Calculated properties

We ran HSE06 on oxygen vacancy with incorporated sulfur near the interface between amorphous Al2O3 and the amorphous InGa3Zn2O8 beneath it (0.3 Å into the amorphous InGa3Zn2O8 from interface 1) (remark: one site in one model; includes a wider rearrangement of the stack; this method missed its lab check) and found that its defect level (+2/0) above EV of a-InGa3Zn2O8 is 1.73 eV.